First-principles data

| compound | space group | method | D_calc [g/cc] | average nearest-neighbor distance [Å] | unit cell dimension a [Å] | c-axis lattice parameter [Å] | mean distance between the osmium site and the 4 closest atoms [Å] |
|---|---|---|---|---|---|---|---|
| calcium osmium cobalt carbide (CaOsCoC2) | I-4m2 | DFT (r2SCAN) | 7.970 | 2.207 | 3.563 | 10.28 | 2.005 |